Crystal, Case, Theory, Remark, Quadrupole coupling C_Q of ²H [MHz], Field-gradient asymmetry η
"InGaZnO4 (amorphous, low density, 5.24 g/cm³)", "H atom (of a hydroxyl; nearest O at 0.968 and 2.02 Å; its O has Ga at 1.87 Å (which has 4 O), Zn at 2.01 Å (5 O)) at interstitial H (charge -1; as a hydroxyl; nearest metals Ga at 2.4 Å, Zn at 2.5 Å, Ga at 2.6 Å, Zn at 2.6 Å and Zn at 3.0 Å)", DFT (r2SCAN), "such values missed their lab check, which had only other elements; a learned potential made the glass; metals trap two of the electrons, and in HSE06 such forms are almost never as stable as charge +1; includes a lasting rearrangement of the glass", 0.280, 0.06